First-principles data

tetragonal FeIn3Ir4 in P4/mmm; PBEsol; lowest optical phonon at the zone centre (negative if imaginary) 74.74 cm⁻¹
orthorhombic BiLa2Te2Y in Imm2; PET-OMat-S (machine-learned potential); lowest optical phonon at the zone centre (negative if imaginary) 39.57 cm⁻¹